Computed values

Calculations on a vacuum-separated HfO2 (010) slab containing 4 cation layers and constructed from the monoclinic structure (space group P21/c) (bare surfaces) with one-shot HSE06 on r2SCAN+rVV10 orbitals and geometries (remark: not checked against measurements; it may have no barrier to the lower form; only metastable) yield a surface energy (mean of both faces) of 2.0 J/m² and an energy relative to the bulk monoclinic (P21/c) phase of 836.3 meV per cation. With PBEsol on r2SCAN+rVV10 geometries, we obtain for a free-standing (011) film of 8 cation layers cut from monoclinic (P21/c) ZrO2 (with 1 × (O replaced by NH) on each face per 38 Å² cell) (remark: not checked against measurements) a surface energy (mean of both faces, relative to the crystal and free NH3 and H2O at 0 K) of 1.9 J/m², an energy relative to the bulk monoclinic (P21/c) phase and free NH3 and H2O at 0 K of 567.1 meV per cation and an energy change from the bare film (per O replaced by NH, taking up NH3 and giving off H2O, negative if favorable) of 1.009 eV. With one-shot HSE06 on r2SCAN+rVV10 orbitals and geometries, we obtain for a free-standing (010) slab of antipolar orthorhombic (Pbca) Hf0.5Zr0.5O2 with 6 cation layers (layered order with alternate Hf and Zr planes, 10.0 × 5.2 × 5.1 Å reference cell for indices, -1.5% biaxial lattice strain, no surface passivation) (remark: not checked against measurements) a surface energy (mean of both faces, relative to the equally strained crystal) of 1.8 J/m², an energy relative to the bulk monoclinic (P21/c) phase without strain of 527.1 meV per cation and an energy of the equally strained crystal that it was cut from relative to the bulk monoclinic (P21/c) phase without strain of 76.7 meV per cation.